Computed values

When a substitutional Ti impurity at the Ge site in GeCu2O4 (space group C2/c, No. 15) (1/4 substitution) is calculated with LDA, the total magnetization of the cell is 0.000 μ_B and the max. atomic spin moment ms is 0.000 μ_B.

When Ti substituting for Ga (site 1 of 2) in GaSe (space group P-6m2) (1 in 16) is calculated with r2SCAN+rVV10, the total magnetization of the cell is 1 μ_B and the max. atomic spin moment ms is 0.784 μ_B.

We ran r2SCAN on a substitutional I impurity at the Te site (4-fold site) in K6InTe4Cl (space group P6_3mc, No. 186) (1/8 substitution) and found that its total magnetization of the cell is 1 μ_B and its max. atomic spin moment ms is 0.247 μ_B.

When a substitutional N impurity at the O site in BaIn2O4 (space group I4_1/amd, No. 141) (1/16 substitution) is calculated with WC, the total magnetization of the cell is 1 μ_B and the max. atomic spin moment ms is 0.758 μ_B.

When a substitutional Si impurity at the P site in BaMg2P2 (space group I4/mmm, No. 139) (1/18 substitution) is calculated with r2SCAN, the total magnetization of the cell is 1 μ_B and the max. atomic spin moment ms is 0.282 μ_B.

We ran WC on neutral Li on the Mn site in LiMnO2 (space group Fddd, No. 70) (32-atom host supercell) and found that its total magnetization of the cell is 4 μ_B and its max. atomic spin moment ms is 3.524 μ_B.

We ran r2SCAN+rVV10 on the neutral I vacancy (next to 2 Ca and 1 Cd) in Ca2CdI6 (space group C2/m, No. 12) (27-atom host supercell) and found that its total magnetization of the cell is 1 μ_B and its max. atomic spin moment ms is 0.324 μ_B.

We ran LDA on a neutral K vacancy in K2CuP (space group Cmcm) (32-atom cell) (remark: doubtful) and found that its total magnetization of the cell is 0.203 μ_B and its max. atomic spin moment ms is 0.038 μ_B.

When a substitutional C impurity at the N site (site 4 of 6) in AlB2N3 (space group Pm, No. 6) (1/36 substitution) is calculated with rev-vdW-DF2, the total magnetization of the cell is 1 μ_B and the max. atomic spin moment ms is 0.311 μ_B.

We ran r2SCAN on the neutral F vacancy (next to 2 Cd) in CsK2CdF5 (space group Immm, No. 71) (36-atom host supercell) and found that its total magnetization of the cell is 1 μ_B and its max. atomic spin moment ms is 0.063 μ_B.

When a substitutional N impurity at the O site (3-fold site) in CaH12O6Cl2 (space group P321, No. 150) (1/12 substitution) is calculated with TASK, the total magnetization of the cell is 0.999 μ_B and the max. atomic spin moment ms is 0.697 μ_B.

When the neutral Cl vacancy in AmCl3 (space group P6_3/m, No. 176) (24-atom host supercell) is calculated with r2SCAN, the total magnetization of the cell is 37 μ_B and the max. atomic spin moment ms is 6.206 μ_B.

We ran PBEsol on V substituting for Mo in BaMoO4 (space group I41/amd) (1 in 8) and found that its total magnetization of the cell is 1 μ_B and its max. atomic spin moment ms is 0.222 μ_B.

We ran PBEsol+D3 on a substitutional Si impurity at the Ga site (next to 1 In and 3 Se) in In4Ga2TeSe5 (space group P3m1, No. 156) (1/6 substitution) (remark: doubtful: the moment doesn't fit the electron count, so bands are partly filled on this k-mesh) and found that its total magnetization of the cell is 0.502 μ_B and its max. atomic spin moment ms is 0.045 μ_B.

We ran rVV10 on a substitutional Hg impurity at the Al site in AlSCl (space group P2_1/m, No. 11) (1/8 substitution) and found that its total magnetization of the cell is 1 μ_B and its max. atomic spin moment ms is 0.409 μ_B.

We ran TASK on a substitutional Se impurity at the N site in ZnCN2 (space group C2, No. 5) (1/16 substitution) and found that its total magnetization of the cell is 1.003 μ_B and its max. atomic spin moment ms is 0.280 μ_B.